Computed values

rev-vdW-DF2 run on single-layer SnSe₂ stacked on polar single-layer In₂Te₃ with the α-In₂Se₃ structure, 2×2 on √3×√3 R30°, polar layer lattice-matched by strain and polarized toward SnSe₂, contact on its tetrahedral side (remark: not checked against measurements; rough, as the gap is nearly or fully closed) finished: electrostatic potential step (vacuum above minus below) = 0.322 V
HSE06 on r2SCAN+rVV10 geometries run on polar orthorhombic (Pca21) ZrO2 with Y on 12.5% of the cation sites and compensating vacancies on 3.12% of the O sites, (111) film at +2% biaxial strain, one quasi-random Zr28Y4O62 cell, uniform polarization reversal through the tetragonal structure (remark: not checked against measurements; the polar phase is strongly distorted; a more distorted form of the stress-free polar phase is lower; the tetragonal structure is distorted; the reversed state isn't stable) finished: barrier to reach the tetragonal phase = 1.9 meV per formula unit